First-principles data

Ga3AlPBi3 (space group Pmm2) by PBEsol => minimum optical phonon frequency ω_min at the Γ point (imaginary modes negative) 27.81 cm⁻¹
MgSc3O (space group Pm-3m) by HSE12 => VRH Poisson's ratio 0.189, longitudinal wave speed cL in a polycrystal 7.641 km s⁻¹, S-wave velocity of the polycrystalline material 4.732 km s⁻¹, Debye temperature from elastic constants 594.3 K
Pb2Sn2HgS5 (space group Cm), +1.5% biaxial strain in the (010) plane, other dimensions held by HSE06 => minimum optical phonon frequency ω_min at the Γ point (imaginary modes negative) 22.85 cm⁻¹
hexagonal NaAlSbH (space group P63mc, hexagonal) by HSE06 => minimum optical phonon frequency ω_min at the Γ point (imaginary modes negative) 40.29 cm⁻¹